Simulation summary

When Hf on Al's site next to Ti on Al's site in wurtzite AlN (space group P63mc) (charge -1, spin 3/2, about C1 symmetry, nucleus: Al with 4 N at 1.82 to 1.91 Å, 3.18 Å from the atom with the most spin) is calculated with PBEsol on HSE06 geometries (remark: the ground state is unsure; the isotropic part lacks core polarization), the isotropic hyperfine parameter a for ²⁷Al is 13.4 MHz and the ²⁷Al dipolar hyperfine coupling b (A∥ = a_iso + 2b) is 0.66 MHz.

We ran PBEsol on HSE06 geometries on the complex formed by a Cl-for-O substitution and a Ca-for-Al substitution in sapphire (aluminium oxide) (charge +1, spin 1/2, about C1 symmetry, nucleus: Al with 6 O at 1.85 to 1.97 Å, 1.87 Å from the atom with the most spin) (remark: the isotropic part lacks core polarization) and found that its isotropic hyperfine parameter a for ²⁷Al is -10.1 MHz and its ²⁷Al dipolar hyperfine coupling b (A∥ = a_iso + 2b) is 0.64 MHz.

We ran HSE06 on an Al-for-B substitution in hexagonal boron nitride (at the measured lattice, charge -1, spin 1/2, about Cs symmetry, nucleus: Al with 3 N at 1.78 to 1.79 Å, part of the defect, 2.42 Å from the atom with the most spin) (remark: this charge is never the stable one; the isotropic part lacks core polarization) and found that its isotropic hyperfine parameter a for ²⁷Al is 375 MHz and its ²⁷Al dipolar hyperfine coupling b (A∥ = a_iso + 2b) is 28.6 MHz.

We ran HSE06 on the complex formed by an Al-for-Si substitution and an Al-for-Si substitution in zircon (ZrSiO4) (charge -1, spin 1/2, about Cs symmetry, nucleus: Al with 4 O at 1.73 Å, part of the defect, 3.3 Å from the atom with the most spin) (remark: this charge is never the stable one; the isotropic part lacks core polarization) and found that its isotropic hyperfine parameter a for ²⁷Al is -2.67 MHz and its ²⁷Al dipolar hyperfine coupling b (A∥ = a_iso + 2b) is 0.42 MHz.

We ran HSE06 on the complex formed by a Be-for-Si substitution and an Al-for-Si substitution in 4H-carborundum (space group P6_3mc) (4H polytype, charge 0, spin 1/2, on the hexagonal site of Si and the quasi-cubic site of Si, about Cs symmetry, nucleus: Al with 4 C at 1.95 to 2.08 Å, part of the defect, 4.46 Å from the atom with the most spin) (remark: the ground state is unsure; may be spin-contaminated; the isotropic part lacks core polarization) and found that its isotropic hyperfine parameter a for ²⁷Al is 23.3 MHz and its ²⁷Al dipolar hyperfine coupling b (A∥ = a_iso + 2b) is -8.02 MHz.

When the complex formed by an Al-for-Zr substitution and an Al-for-Zr substitution in ordered Hf0.5Zr0.5O2 (space group Pc) (polar orthorhombic phase, Hf and Zr in alternate (001) planes, charge -1, spin 1/2, about C1 symmetry, nucleus: Al with 5 O at 1.86 to 2.20 Å, part of the defect, 2.74 Å from the atom with the most spin) is calculated with DD-PBE0 on HSE06 geometries (remark: this charge is never the stable one; the isotropic part lacks core polarization), the isotropic hyperfine parameter a for ²⁷Al is -4.54 MHz and the ²⁷Al dipolar hyperfine coupling b (A∥ = a_iso + 2b) is 0.58 MHz.

We ran r2SCAN on HSE06 geometries on the complex formed by an interstitial H atom and an Al-for-Zr substitution in m-zirconium oxide (charge -1, spin 1/2, about C1 symmetry, nucleus: Al with 6 O at 1.88 to 2.10 Å, part of the defect, 4.25 Å from the atom with the most spin) (remark: this charge is never the stable one; the isotropic part lacks core polarization) and found that its isotropic hyperfine parameter a for ²⁷Al is 0.33 MHz and its ²⁷Al dipolar hyperfine coupling b (A∥ = a_iso + 2b) is 0.11 MHz.

We ran r2SCAN on HSE06 geometries on the complex formed by a Ta-for-Sn substitution and an Al-for-Sn substitution in tetragonal rutile stannic oxide (charge +1, spin 1/2, about Cs symmetry, nucleus: Al with 6 O at 1.91 to 2.11 Å, part of the defect, 2.03 Å from the atom with the most spin) (remark: the isotropic part lacks core polarization) and found that its isotropic hyperfine parameter a for ²⁷Al is -17.0 MHz and its ²⁷Al dipolar hyperfine coupling b (A∥ = a_iso + 2b) is 0.64 MHz.